Simulation summary

Task: estimate the r2SCAN+rVV10 result for Si2Cl6 adsorbed on pristine (100) surface of TiN (1.16 nm² supercell) (remark: not checked against measurements; the adsorbed molecule has a nearly broken bond).
Answer: molecular adsorption energy (negative if bound) -3.07 eV

Q: What does transition-state theory on r2SCAN+rVV10 give for the reaction Mo(NtBu)2(NMe2)2 → C12H29MoN4* + H* (by C-H scission; Mo(NtBu)2(NMe2)2 = bis(tert-butylimido)bis(dimethylamido)molybdenum) on bare (0001) face of ruthenium (10 Pa gas pressure, 1.57 nm² cell) (remark: this method missed its lab check on sticking probabilities; with estimated vibrations)?
A: The log10 of the net rate per site in s⁻¹ at 150 °C, for this reaction in the absence of competing ones is 4.2, the log10 of the net rate per site in s⁻¹ at 250 °C, for this reaction in the absence of competing ones is 4.1, the log10 of the net rate per site in s⁻¹ at 350 °C, for this reaction in the absence of competing ones is 4.1 and the log10 of the net rate per site in s⁻¹ at 450 °C, for this reaction in the absence of competing ones is 4.0.

Task: estimate the DFT-r2SCAN result for interstitial H in amorphous In-Ga-Zn oxide (In:Ga:Zn = 5:1:3) (remark: a learned potential made the glass; the activation energy is too high, to judge by measurements).
Answer: sample-to-sample σ of the long-range E_m referenced to the deepest site, q = +1 0.21 eV

Q: What does CCSD(T)//ωB97X-D3(BJ) give for gaseous In(NHMe) (name: (methylamido)indium) (remark: not checked against measurements; more diffuse functions might bind the anion more)?
A: The EA_adiab is 0.10 eV and the vertical detachment energy of the anion is 0.09 eV.

Q: What does ωB97M-V//PBE0-D3(BJ) give for the gas-phase reaction MoI4 + H2 → MoHI3 + HI (remark: not checked against measurements; oxidative addition wasn't searched)?
A: The Δ‡H (one step, 298 K, from separated reactants) is 116.9 kJ/mol, the activation Gibbs energy ΔG‡ at 298 K and 1 bar for a single step, with separated reactants as the zero of energy is 146 kJ/mol, the activation Gibbs energy ΔG‡ at 500 K and 1 bar for a single step, with separated reactants as the zero of energy is 167 kJ/mol and the activation Gibbs energy ΔG‡ at 700 K and 1 bar for a single step, with separated reactants as the zero of energy is 187 kJ/mol.

Q: What does binary-encounter-Bethe (BEB) theory on Hartree-Fock orbitals with an ωB97M-V threshold give for gaseous Ir(hfac)(cod) (name: (1,5-cyclooctadiene)(hexafluoroacetylacetonato)iridium) (remark: not checked against measurements; Hartree-Fock's electronic state may differ from DFT's)?
A: The k_ion (Maxwellian electrons, k_BT = 2 eV) is 9.5e-16 m³/s, the k_ion (Maxwellian electrons, k_BT = 3 eV) is 6.7e-15 m³/s, the k_ion (Maxwellian electrons, k_BT = 5 eV) is 4.2e-14 m³/s and the k_ion (Maxwellian electrons, k_BT = 10 eV) is 2.3e-13 m³/s.

Q: What does ωB97M-V//PBE0-D3(BJ) in PySCF give for the gas-phase reaction AlH → Al + H (remark: not checked against measurements)?
A: The bond dissociation enthalpy at 298 K is 307.8 kJ/mol.

Q: What does DFT-r2SCAN give for Hf0.5Zr0.5O2:Y,Ce (P21/c monoclinic), Y on 12.5% and Ce on 6.25% of cation sites, compensating vacancies on 3.12% of O sites (zero pressure, one Hf13Zr13Y4Ce2O62 SQS) (remark: not checked against measurements; the monoclinic phase is strongly distorted)?
A: The mean high-frequency relative permittivity is 4.65.

Q: What does LAK on r2SCAN geometries give for an O atom (bonded to 3 In and 1 Zn at 2.06 to 2.35 Å) in amorphous In-Zn mixed oxide with a molar In-to-Zn ratio of 2:1 (no defects, quench #2) (remark: such values missed their lab check; a learned potential made the glass)?
A: The electric quadrupole coupling constant C_Q of the O-17 nucleus is 3.93 MHz.

Task: estimate the CCSD(T)//ωB97X-D3(BJ) result for the gas-phase reaction e + AsOCl3 → AsCl3 + O⁺ + 2e (remark: not checked against measurements).
Answer: thermodynamic threshold (T = 0 K) 16.63 eV

Q: What does DFT-r2SCAN give for the extrinsic Frank partial in cubic AlAs [F-43m, No. 216] (1/3⟨111⟩ partial dislocation, line along ⟨110⟩, fault in the (111) plane, core configuration of lowest energy found, periodic dipoles with 19 Å between cores) (remark: not checked against measurements)?
A: The Kb²/4π is 0.333 eV/Å and the excess volume per unit length, mean of the Al and As cores is 1.4 Å³/Å.

Task: estimate the r2SCAN on HSE06 geometries result for a missing N atom in beta-Si3N4 [P63/m, No. 176] (S = 1/2 center of charge +2 and roughly Cs symmetry, on the N site coordinated by 3 Si at 1.73 Å on average) (remark: this charge is never the stable one).
Answer: total nitrogen spin population 0.36 electrons and total silicon spin population 0.64 electrons

Task: estimate the r2SCAN-D4/SMD//B3LYP-D4 with no outer waters result for the aqueous conversion of [Ga(CH3N5)2(OH)2(H2O)2]⁺ (octahedral, singlet, ligand bound by 2 ring N, protonated at ring N ×2) to [Ga(CH3N5)2(OH)2]⁺ (tetrahedral, singlet, ligand bound by 2 ring N, protonated at ring N ×2) (balanced by liquid water; ligand, in any protonation state: 5-aminotetrazolate) (remark: not checked against measurements).
Answer: standard Gibbs free energy change at 25 °C 3.4 kJ/mol

Q: What does HSE06 (partly with r2SCAN force constants) + T-matrix and Boltzmann transport give for a Mo substitutional on Al in α-Al2O3 [R-3c, No. 167] (BTE-RTA, T = 300 K, q = +3, n_def = 1e20 cm⁻³, carrier-phonon scattering not included) (remark: the same calculation in r2SCAN missed its lab check on dopants that give free carriers; the defect's scattering is probably a little low; may not be converged in the phonon mesh)?
A: The cut-off frequency below which phonon modes account for 50% of the lattice heat conduction is 3.9 THz and the mean free path below which phonons carry 50% of the heat is 43 nm.

Q: What does r2SCAN on r2SCAN+rVV10 geometries give for the reaction B-O + HCl → B-Cl + H-O of one molecule with one B-O bond in borophosphosilicate glass with three B and two P to 14 Si (modelled as Si28B6P4O75) (lowest found in a search over such bonds) (remark: barely checked against measurements; the glass is a bond-switching model; probably about 0.2 eV too low, to judge by coupled cluster on molecules; the attacked bond doesn't fully break)?
A: The barrier height ΔE‡ relative to the infinitely separated molecule and glass is 0.98 eV.

Q: What does RPBE//r2SCAN+rVV10 give for the reaction HfH2* + 2 F* → Hf vacancy + HfH2F2(g) at a top Hf atom (originally bonded to 6 F) on amorphous HfF4 (1.39 nm² surface cell) (remark: not checked against measurements; one site of one small amorphous model)?
A: The desorption energy of the volatile etch product is 1.48 eV.